With HSE06, we obtain for BaZnTiF7 in P21/c a maximum magnitude of the atomic-sphere moment μ(Ti) of 0.69 Bohr magnetons.
Calculations on Na$_{2}$OsO$_{5}$(O$_{2}$) in P2$_{1}$, monoclinic with HSE06 yield a maximum magnitude of the atomic-sphere moment μ(O) of 0.57 Bohr magnetons.
Calculations on Rb2PtRh2S4 in Fmmm with HSE06 yield a maximum magnitude of the atomic-sphere moment μ(Rh) of 0.71 Bohr magnetons.
Calculations on ZnPtTaO6 in P42nm with HSE06 yield a maximum magnitude of the atomic-sphere moment μ(Pt) of 0.33 Bohr magnetons and a maximum magnitude of the atomic-sphere moment μ(O) of 0.14 Bohr magnetons.
With HSE06, we obtain for FeSb$_{2}$F$_{8}$ in P$\bar{1}$, triclinic a maximum magnitude of the atomic-sphere moment μ(Fe) of 3.45 Bohr magnetons.
Calculations on CoCr(BO$_{3}$)$_{2}$ in R$\bar{3}$, rhombohedral with HSE06 yield a maximum magnitude of the atomic-sphere moment μ(Cr) of 2.49 Bohr magnetons.
With HSE06, we obtain for Sr$_{2}$InIrO$_{6}$ in C2/m, monoclinic a maximum magnitude of the atomic-sphere moment μ(Ir) of 0.90 Bohr magnetons and a maximum magnitude of the atomic-sphere moment μ(O) of 0.17 Bohr magnetons.
Calculations on Na5CoO4 in Pbca with HSE06 yield a maximum magnitude of the atomic-sphere moment μ(Co) of 2.84 Bohr magnetons and a maximum magnitude of the atomic-sphere moment μ(O) of 0.21 Bohr magnetons.
With HSE06, we obtain for MoN2F4 in P-1 a maximum magnitude of the atomic-sphere moment μ(Mo) of 1.03 Bohr magnetons.
Calculations on YbGe$_{2}$VO$_{7}$ in P1, triclinic with HSE06 yield a maximum magnitude of the atomic-sphere moment μ(V) of 1.52 Bohr magnetons and a maximum magnitude of the atomic-sphere moment μ(Yb) of 0.98 Bohr magnetons.
With HSE06, we obtain for Mn$_{3}$SnCl$_{8}$ in R$\bar{3}$m, rhombohedral a maximum magnitude of the atomic-sphere moment μ(Mn) of 4.52 Bohr magnetons.
With HSE06, we obtain for Cs3KMg2F9 in P-3m1 a maximum magnitude of the atomic-sphere moment μ(F) of 0.15 Bohr magnetons.
Calculations on IrCuBaO₆ in C2, #5 with HSE06 yield a maximum magnitude of the atomic-sphere moment μ(Ir) of 0.66 Bohr magnetons and a maximum magnitude of the atomic-sphere moment μ(O) of 0.17 Bohr magnetons.
Calculations on Sr$_{3}$LaNi$_{2}$O$_{8}$ in Amm2, orthorhombic with HSE06 yield a maximum magnitude of the atomic-sphere moment μ(Ni) of 0.90 Bohr magnetons and a maximum magnitude of the atomic-sphere moment μ(O) of 0.11 Bohr magnetons.
Calculations on TlCuMnBr$_{6}$ in P312, trigonal with HSE06 yield a maximum magnitude of the atomic-sphere moment μ(Mn) of 4.52 Bohr magnetons and a maximum magnitude of the atomic-sphere moment μ(Cu) of 0.11 Bohr magnetons.
Calculations on C$_{18}$H$_{22}$CuN$_{4}$O$_{8}$ in P$\bar{1}$, triclinic with HSE06 yield a maximum magnitude of the atomic-sphere moment μ(Cu) of 0.73 Bohr magnetons.